Computed values

Within LDA, BaCaBi2O4I2 (Amm2, orthorhombic) (remark: doubtful: it includes the strain energy of another functional's geometry) is found to have an E_mix (ref. CaBiO2I and BaBiO2I, both Cmcm) of 12.16 meV per atom.